At the RPBE//rev-vdW-DF2 level, the surface step Mo(acac)3* → Mo(CH$_{3}$C(O)CC(CH$_{3}$)O)(acac)2* + H* on a slab of Mo(110) carrying 6.8 preadsorbed NH per nm² (1.75 nm² cell, acac: acetylacetonate) (remark: the reactant is unbound in this method, so this means little) shows a forward barrier E$_{a}$,fwd, referenced to the adsorbed reactant of 0.26 eV.
At the RPBE//rev-vdW-DF2 level, CCHCHCO* → CCHCHC* + O* on Ir(100) shows a forward barrier E$_{a}$,fwd, referenced to the adsorbed reactant of 1.36 eV.
According to optB88-vdW//rev-vdW-DF2, the reaction Ni(iPr-dad)2* → Ni(CH3CH(CH3)NCHCHNC(CH3)CH3)(iPr-dad)* + H* on Ni/Si-terminated NiSi(111) precovered with 3.9 CH3 per nm² (1.54 nm² cell, iPr-dad: 1,4-diisopropyl-1,4-diazabutadiene) (remark: the same calculation in rev-vdW-DF2 missed its lab check on clean surfaces' barriers) has a forward barrier E$_{a}$,fwd, referenced to the adsorbed reactant of 0.71 eV.
According to RPBE//rev-vdW-DF2, Al(C2H5)Cl2(ads) → AlCl2(ads) + C2H5(ads) on mixed-terminated (Al/Ru) RuAl(110) has a forward barrier E$_{a}$,fwd, referenced to the adsorbed reactant of 0.38 eV and an E$_{a}$,app (from the gas-phase reactant) of -0.68 eV.
According to rev-vdW-DF2, H–Si bond cleavage in adsorbed SiH on Rh(100), leaving H* and Si* (remark: this method missed its lab check; the saddle is mainly another motion than the bond's breaking) has a forward barrier E$_{a}$,fwd, referenced to the adsorbed reactant of 0.55 eV.
According to r2SCAN+rVV10//rev-vdW-DF2, the reaction NiCl2* → NiCl* + Cl* on Al/Ni-terminated NiAl(110) precovered with 22.4 Ni per nm² (0.94 nm² cell) (remark: the same calculation in rev-vdW-DF2 missed its lab check on clean surfaces' barriers; the surface itself rearranges; may include the slab's own magnetism; the layer rearranges into a higher form than its reference, and a lower one may exist; an adsorbed state may be short-lived; the saddle has no imaginary mode on a rigid slab; the program warned about an electronic state; the saddle is mainly another motion than the bond's breaking) has a forward barrier E$_{a}$,fwd, referenced to the adsorbed reactant of 0.00 eV.
According to RPBE//rev-vdW-DF2, the reaction Si(CH3)(N(CH3)2)* → SiN(CH3)2* + CH3* on W(110) has a forward barrier E$_{a}$,fwd, referenced to the adsorbed reactant of 1.23 eV.
According to optB88-vdW//rev-vdW-DF2, POF$_{3}$* → PF$_{3}$* + O* on Pt(111) (remark: the same calculation in rev-vdW-DF2 missed its lab check; the barrier may be too low, as DFT didn't follow the whole path) has a forward barrier E$_{a}$,fwd, referenced to the adsorbed reactant of 0.74 eV and an E$_{a}$,app (from the gas-phase reactant) of 0.36 eV.
According to r2SCAN+rVV10//rev-vdW-DF2, the reaction OH* → H* + O* on Si-terminated Mo$_{3}$Si(110) precovered with 17.7 Si per nm² (periodic surface cell of 1.35 square nanometres) (remark: the same calculation in rev-vdW-DF2 missed its lab check on clean surfaces' barriers; the search may have missed a lower arrangement of the layer; the barrier may be too low, as DFT didn't follow the whole path) has a forward barrier E$_{a}$,fwd, referenced to the adsorbed reactant of 0.97 eV and a change in transition-state energy from the clean surface, with both energies relative to the gas of -0.60 eV.
At the RPBE//rev-vdW-DF2 level, the reaction AlH(N(CH3)2)* → AlH* + N(CH3)2* on Al-terminated D023-ZrAl3(110) shows a forward barrier E$_{a}$,fwd, referenced to the adsorbed reactant of 0.68 eV.
At the r2SCAN+rVV10//rev-vdW-DF2 level, the reaction Al(CH3CH(CH2)CH3)Cl2* → Al(CH3CH(CH2)CH3)Cl* + Cl* on Al/Cu-terminated η2-CuAl(001) (axes b < c < a) (remark: the same calculation in rev-vdW-DF2 missed its lab check) shows a forward barrier E$_{a}$,fwd, referenced to the adsorbed reactant of 0.70 eV and an E$_{a}$,app (from the gas-phase reactant) of -1.70 eV.
At the RPBE//rev-vdW-DF2 level, the surface reaction CH$_{3}$OH* → CH$_{3}$O* + H* over Ru(10$\bar{1}$5) at a Me-amd coverage of 2.4 per nm² (1.69 nm² cell, Me-amd: N,N'-dimethylacetamidinate) (remark: the reactant is unbound in this method, so this means little) shows a forward barrier E$_{a}$,fwd, referenced to the adsorbed reactant of 0.71 eV.
At the rev-vdW-DF2 level, the reaction HCHO* → CH2* + O* on N-terminated ε-TaN(10-11) (remark: this method missed its lab check) shows a forward barrier E$_{a}$,fwd, referenced to the adsorbed reactant of 0.81 eV and an E$_{a}$,app (from the gas-phase reactant) of -2.39 eV.
At the rev-vdW-DF2 level, the reaction Al(CH3CH(CH2)CH3)3* → Al(CH3CH(CH2)CH3)2* + CH3CH(CH2)CH3* on Al/Sc-terminated Al3Sc(111) precovered with 2.0 (MeCp) per nm² (periodic surface cell of 2.03 square nanometres) (remark: this method missed its lab check on clean surfaces' barriers; the surface itself rearranges) shows a forward barrier E$_{a}$,fwd, referenced to the adsorbed reactant of 0.40 eV.
According to RPBE//rev-vdW-DF2, cyclo[CH$_{2}$CH$_{2}$CH$_{2}$CH$_{2}$CHCH]* → cyclo[CH$_{2}$CH$_{2}$CH$_{2}$CHCHCH]* + H* on Si/Ti-terminated Ti$_{5}$Si$_{3}$(0001) (remark: the program warned about an electronic state) has a forward barrier E$_{a}$,fwd, referenced to the adsorbed reactant of 0.64 eV and an E$_{a}$,app (from the gas-phase reactant) of 0.32 eV.
According to RPBE//rev-vdW-DF2, the reaction Co(tmeda)Cl2* → Co(CH3N(CH2)CH2CH2N(CH3)CH3)Cl2* + H* on Co/Si-terminated CoSi(100) precovered with 14.1 Si per nm² (1.56 nm² cell, tmeda: tetramethylethylenediamine) (remark: the surface itself rearranges; an adsorbed state may be short-lived) has a forward barrier E$_{a}$,fwd, referenced to the adsorbed reactant of 1.30 eV.
According to r2SCAN+rVV10//rev-vdW-DF2, the reaction Zr(MeCp)2* → Zr(MeCp)* + (MeCp)* on Si-terminated ZrSi2(021) (axes c < a < b) (remark: the same calculation in rev-vdW-DF2 missed its lab check; DFT didn't follow the whole path) has a forward barrier E$_{a}$,fwd, referenced to the adsorbed reactant of 1.22 eV.
According to RPBE//rev-vdW-DF2, loss of one F atom from adsorbed AlClF to the surface, forming AlCl* and F*, on Al-terminated Ni$_{2}$Al$_{3}$(10$\bar{1}$1) has a forward barrier E$_{a}$,fwd, referenced to the adsorbed reactant of 0.31 eV.
According to rev-vdW-DF2, the reaction Ti(C6H6)2* → Ti(cyclo[CCHCHCHCHCH])(C6H6)* + H* on Si-terminated C54-TiSi2(111) precovered with 7.7 CH3 per nm² (periodic surface cell of 1.82 square nanometres) (remark: this method missed its lab check on clean surfaces' barriers; the surface itself rearranges; the layer rearranges into a higher form than its reference, and a lower one may exist; the barrier may be too low, as DFT didn't follow the whole path) has a forward barrier E$_{a}$,fwd, referenced to the adsorbed reactant of 2.31 eV and an E$_{a}$,app (from the gas-phase reactant) of 1.78 eV.
According to optB88-vdW//rev-vdW-DF2, the reaction Hf(cyclo[C(CH2)CHCHCHCH])(MeCp)* → Hf(MeCp)* + cyclo[C(CH2)CHCHCHCH]* on Si-terminated HfSi(210) (axes b < c < a) (remark: the same calculation in rev-vdW-DF2 missed its lab check; an adsorbate's ring lies on the surface, and has nearly left its metal) has a forward barrier E$_{a}$,fwd, referenced to the adsorbed reactant of 0.80 eV.
At the rev-vdW-DF2 level, the reaction Al(CH3)3* → Al(CH3)2* + CH3* on Al-terminated θ-CuAl2(001) precovered with 6.8 I per nm² (1.46 nm² cell) (remark: this method missed its lab check on clean surfaces' barriers; the surface itself rearranges; the layer rearranges into a higher form than its reference, and a lower one may exist; only an estimate, as no saddle converged) shows a forward barrier E$_{a}$,fwd, referenced to the adsorbed reactant of 0.75 eV and an E$_{a}$ of the reverse step, with the products adsorbed apart as the reference of 0.79 eV.
According to optB88-vdW//rev-vdW-DF2, the reaction SiClF* → SiCl* + F* on Co/Si-terminated CoSi2(110) (remark: the same calculation in rev-vdW-DF2 missed its lab check) has a forward barrier E$_{a}$,fwd, referenced to the adsorbed reactant of 0.70 eV.
At the RPBE//rev-vdW-DF2 level, the reaction CO* → C* + O* on Ru/Si-terminated CsCl-type RuSi(110) precovered with 14.4 Si per nm² (periodic surface cell of 0.97 square nanometres) (remark: an adsorbed state may be short-lived; the surface itself rearranges) shows a forward barrier E$_{a}$,fwd, referenced to the adsorbed reactant of 1.14 eV.
At the r2SCAN+rVV10//rev-vdW-DF2 level, the reaction Rh(CH2CHCH2)* → Rh* + CH2CHCH2* on Al/Rh-terminated RhAl(110) precovered with 3.0 Cl per nm² (periodic surface cell of 1.01 square nanometres) (remark: the same calculation in rev-vdW-DF2 missed its lab check on clean surfaces' barriers; the layer rearranges into a higher form than its reference, and a lower one may exist; DFT didn't follow the whole path) shows a forward barrier E$_{a}$,fwd, referenced to the adsorbed reactant of 1.13 eV.